r²SCAN run on CuPt-ordered AlGaAs2 (space group R3m, No. 160) finished: volume per atom = 23 Å^3/atom
a fit to the RPA's screening (on r2SCAN's bands) run on PbGeS2 (space group Pmc21) finished: range-separation parameter = 1.24 Å⁻¹
r2SCAN+rVV10 run on In2Li2SiSe6 (space group Cc, No. 9) finished: mass density = 4.47 g cm⁻³, E_hull (compound itself excluded from the hull) = -10 meV/atom, cohesive energy Ec = 3.58 eV atom⁻¹ [experiment: density 4.489 g/cm³ (monoclinic, from X-ray cell)]
r²SCAN run on SrLi4N2 (space group I4_1/amd, No. 141) finished: volume per atom = 14 Å^3/atom